First-principles data

r²SCAN predicts that rhombohedral LaLu(BO3)2 in R-3, #148 has a crystallographic density Dx of 5.71 g/cm^3 and a cohesive energy Ec of 7.08 eV per atom.
r²SCAN predicts that monoclinic Mn4Ni4SnAs3 in Pm, #6 has a crystallographic density Dx of 7.65 g/cm^3, a cohesive energy Ec of 3.93 eV per atom and a density of states at the Fermi level of 0.28 per eV per atom.
r²SCAN gives hexagonal EuTa3Se6 in P6322, #182 a crystallographic density Dx of 8.02 g/cm^3, a decomposition energy ΔEd (compound minus competing phases) of -43 meV atom⁻¹, a cohesive energy Ec of 5.35 eV per atom and a density of states at the Fermi level of 0.53 per eV per atom.
r²SCAN predicts that trigonal NaLaMgSb2 in P3m1, #156 has a crystallographic density Dx of 4.63 g/cm^3 and a cohesive energy Ec of 3.29 eV per atom.
r²SCAN+U gives monoclinic PdCrCl6 in C2, #5 a crystallographic density Dx of 3.19 g/cm^3 and a decomposition energy ΔEd (compound minus competing phases) of 15 meV atom⁻¹.
r²SCAN predicts that hexagonal Cs2ThO3 in P63/mcm, #193 has a crystallographic density Dx of 6.43 g/cm^3, a decomposition energy ΔEd (compound minus competing phases) of 110 meV atom⁻¹ and a cohesive energy Ec of 5.21 eV per atom. Experiment gives Cs2ThO3 (cubic) a density of 6.349 g/cm³ (theoretical (X-ray) density).
r²SCAN+rVV10 gives monoclinic K2AgAuI6 in C2/m, #12 a crystallographic density Dx of 4.96 g/cm^3, a decomposition energy ΔEd (compound minus competing phases) of 11 meV atom⁻¹ and a cohesive energy Ec of 2.51 eV per atom.
GGA-PBEsol gives tetragonal ScVGe in P4/nmm, #129 a crystallographic density Dx of 5.63 g/cm^3 and a density of states at the Fermi level of 1.10 per eV per atom.
r²SCAN+U gives triclinic AgNiF6 in P-1, #2 a crystallographic density Dx of 4.82 g/cm^3 and a decomposition energy ΔEd (compound minus competing phases) of 33 meV atom⁻¹.
r²SCAN+rVV10 gives CsRb3Cl4 in P4/mmm a crystallographic density Dx of 3.61 g/cm^3, a decomposition energy ΔEd (compound minus competing phases) of 4 meV atom⁻¹ and a cohesive energy Ec of 3.36 eV per atom.
r²SCAN predicts that NaRuGe4 in I4/mcm has a crystallographic density Dx of 5.79 g/cm^3, a decomposition energy ΔEd (compound minus competing phases) of 139 meV atom⁻¹, a cohesive energy Ec of 3.88 eV per atom and a density of states at the Fermi level of 0.37 per eV per atom.
GGA-PBEsol predicts that tetragonal KLaCo4P4 in P4/mmm, #123 has a crystallographic density Dx of 5.51 g/cm^3 and a density of states at the Fermi level of 0.68 per eV per atom.
r²SCAN predicts that tetragonal ZnNiO2 in I41/amd, #141 has a crystallographic density Dx of 6.92 g/cm^3, a decomposition energy ΔEd (compound minus competing phases) of 57 meV atom⁻¹ and a cohesive energy Ec of 4.30 eV per atom.
r²SCAN gives cubic ZrNi2Zn in Fm-3m, #225 a crystallographic density Dx of 8.22 g/cm^3, a cohesive energy Ec of 4.51 eV per atom and a density of states at the Fermi level of 0.65 per eV per atom.
r²SCAN+U gives tetragonal CaVO3 in P4mm, #99 a crystallographic density Dx of 4.05 g/cm^3 and a decomposition energy ΔEd (compound minus competing phases) of 66 meV atom⁻¹. When CaVO3 (perovskite type, Pnma) is measured, the density is 4.291 g/cm³ (X-ray cell volume).
r²SCAN+U gives Na3Mn2Sb3O12 in P2 a crystallographic density Dx of 4.49 g/cm^3 and a decomposition energy ΔEd (compound minus competing phases) of 103 meV atom⁻¹.
r²SCAN+rVV10 gives hexagonal LaPtAu in P-62m, #189 a crystallographic density Dx of 13.20 g/cm^3, a decomposition energy ΔEd (compound minus competing phases) of 5 meV atom⁻¹, a cohesive energy Ec of 5.73 eV per atom and a density of states at the Fermi level of 0.43 per eV per atom.
r²SCAN+rVV10 predicts that orthorhombic CsNbTe3 in Pnna, #52 has a crystallographic density Dx of 5.69 g/cm^3, a cohesive energy Ec of 3.81 eV per atom and a density of states at the Fermi level of 0.25 per eV per atom.
GGA-PBE gives tetragonal Hf2Ga7 in P4/mmm, #123 a crystallographic density Dx of 8.80 g/cm^3, a cohesive energy Ec of 3.77 eV per atom and a density of states at the Fermi level of 0.36 per eV per atom.
r²SCAN+U+rVV10 gives hexagonal TlCoCl3 in P63/mmc, #194 a crystallographic density Dx of 5.15 g/cm^3 and a decomposition energy ΔEd (compound minus competing phases) of 18 meV atom⁻¹.
r²SCAN+rVV10 gives tetragonal FeClF2 in P4212, #90 a crystallographic density Dx of 3.23 g/cm^3, a decomposition energy ΔEd (compound minus competing phases) of 55 meV atom⁻¹ and a cohesive energy Ec of 4.09 eV per atom.
r²SCAN predicts that orthorhombic Sr2PdO3 in Immm, #71 has a crystallographic density Dx of 6.05 g/cm^3, a decomposition energy ΔEd (compound minus competing phases) of -39 meV atom⁻¹ and a cohesive energy Ec of 4.98 eV per atom. Measurements on it find a density of 6.06 g/cm³ (X-ray density, X-ray powder diffraction).
r²SCAN gives TaFeP in Pnma a crystallographic density Dx of 11.92 g/cm^3, a decomposition energy ΔEd (compound minus competing phases) of -47 meV atom⁻¹, a cohesive energy Ec of 6.07 eV per atom and a density of states at the Fermi level of 0.23 per eV per atom.
r²SCAN gives Ag5CuPt2O8 in P2/m a crystallographic density Dx of 8.62 g/cm^3, a decomposition energy ΔEd (compound minus competing phases) of 0 meV atom⁻¹, a cohesive energy Ec of 3.69 eV per atom and a density of states at the Fermi level of 0.12 per eV per atom.
GGA-PBE gives SiC in P-6m2 a crystallographic density Dx of 3.11 g/cm^3, a decomposition energy ΔEd (compound minus competing phases) of 120 meV atom⁻¹ and a cohesive energy Ec of 6.29 eV per atom. As measured, SiC (3C, F-43m) has a cohesive energy of 6.4254 eV per atom (298 K, enthalpy of atomisation from thermochemical data). As measured, SiC (4-layer polytype, P63mc) has a density of 3.21 g/cm³ (ceramic, sintered, mixed 4H/6H, powder with 0.6 wt% O).
r²SCAN+U gives orthorhombic K2NaCoF6 in Immm, #71 a crystallographic density Dx of 3.25 g/cm^3 and a decomposition energy ΔEd (compound minus competing phases) of -34 meV atom⁻¹.
r²SCAN+rVV10 gives rhombohedral Pb3Rh2Te3 in R-3, #148 a crystallographic density Dx of 9.20 g/cm^3, a decomposition energy ΔEd (compound minus competing phases) of 37 meV atom⁻¹, a cohesive energy Ec of 3.94 eV per atom and a density of states at the Fermi level of 0.04 per eV per atom.
r²SCAN+rVV10 gives orthorhombic TlSn2SbO8 in Imm2, #44 a crystallographic density Dx of 7.67 g/cm^3 and a cohesive energy Ec of 4.50 eV per atom.
r²SCAN+D4 gives monoclinic PO2Cl3 in P21, #4 a crystallographic density Dx of 2.21 g/cm^3 and a decomposition energy ΔEd (compound minus competing phases) of 177 meV atom⁻¹.
r²SCAN predicts that La3Pt4Ge4 in Imm2 has a crystallographic density Dx of 10.33 g/cm^3, a decomposition energy ΔEd (compound minus competing phases) of 106 meV atom⁻¹, a cohesive energy Ec of 5.58 eV per atom and a density of states at the Fermi level of 0.66 per eV per atom.
r²SCAN+U predicts that hexagonal RbFeO3 in P63/mmc, #194 has a crystallographic density Dx of 4.13 g/cm^3.
r²SCAN+rVV10 gives orthorhombic BaMgHgAs2 in Pnma, #62 a crystallographic density Dx of 6.44 g/cm^3, a decomposition energy ΔEd (compound minus competing phases) of 50 meV atom⁻¹ and a cohesive energy Ec of 3.01 eV per atom.